At the DFT-r2SCAN level, a Ga atom (bonded to 5 O at 1.84 to 2.06 Å) in amorphous Ga-Zn oxide (Ga:Zn = 5:1) (defect-free, quenched sample 5) (remark: such values missed their lab check; a learned potential made the glass) shows a ⁷¹Ga NMR quadrupolar coupling parameter C_Q of 9.6 MHz and an EFG tensor asymmetry of 0.26. At the HSE06 on r2SCAN geometries level, a Ga atom (bonded to 4 O; 1.85 Å from the defect) at an O vacancy (charge +2; the missing O was bonded to 2 Ga and 1 Zn; nearest metals Ga at 1.9 Å, Ga at 2.0 Å, Zn at 2.0 Å, Zn at 3.2 Å and Ga at 3.3 Å) in amorphous Ga-Zn oxide (Ga:Zn = 2:1) (remark: such values missed their lab check; a learned potential made the glass; includes a lasting rearrangement of the glass) shows a ⁷¹Ga NMR quadrupolar coupling parameter C_Q of -16.0 MHz. According to DFT-r2SCAN, a Ga atom (bonded to 4 O at 1.83 to 1.92 Å) (the lower in coupling of 2 such) in amorphous Ga-Zn oxide (Ga:Zn = 1:1) (defect-free, quenched sample 5) (remark: such values missed their lab check; a learned potential made the glass) has a ⁷¹Ga NMR quadrupolar coupling parameter C_Q of 12.9 MHz and an EFG tensor asymmetry of 0.52. At the DFT-r2SCAN level, a Ga atom (bonded to 6 O; to 5 O without the defect; 3.93 Å from the defect) at an O vacancy holding one H (charge +1; as H on metal; the missing O was bonded to 4 Ga; nearest metals Ga at 1.9 Å, Ga at 2.2 Å, Ga at 2.3 Å, Ga at 2.5 Å and Ga at 3.3 Å) in amorphous In-Ga mixed oxide with a molar In-to-Ga ratio of 1:5 (remark: such values missed their lab check; a learned potential made the glass) shows a ⁷¹Ga NMR quadrupolar coupling parameter C_Q of 18.7 MHz and an EFG tensor asymmetry of 0.84. According to HSE06 on r2SCAN geometries, a Ga atom (bonded to 5 O at 1.87 to 2.09 Å) in amorphous In-Ga oxide (In:Ga = 1:2) (defect-free, quenched sample 4) (remark: such values missed their lab check; a learned potential made the glass) has a ⁷¹Ga NMR quadrupolar coupling parameter C_Q of 10.2 MHz.